DFT results

bare TiN(100) versus amorphous SiO2 with 4.1 OH per nm², initial uptake of RuO4 after the inhibitor butylamine (100 Pa; a layer with a one-molecule gap in each cell wherever it stays), precursor at 10 Pa by transition-state theory on optB88-vdW//r2SCAN+rVV10 (no better than guessing on published processes) (remark: r2SCAN+rVV10 missed its lab check on sticking probabilities; first steps on ideal surfaces, not a film's selectivity; one patch of a glass that a learned potential made; the limits are for a further step that takes 1 s or no time; the slab has a lower form; this approach missed its lab check on selectivity; uptake on TiN(100) is rough) → lower limit of log10 of the uptake rate on TiN(100) over that on SiO2 at 150 °C 10.1, lower limit of log10 of the uptake rate on TiN(100) over that on SiO2 at 250 °C 9.0, lower limit of log10 of the uptake rate on TiN(100) over that on SiO2 at 350 °C 8.2, upper limit of the base-10 logarithm of the uptake rate on TiN(100) relative to SiO2 at 150 °C 22.2, upper limit of the base-10 logarithm of the uptake rate on TiN(100) relative to SiO2 at 250 °C 21.1, upper limit of the base-10 logarithm of the uptake rate on TiN(100) relative to SiO2 at 350 °C 20.3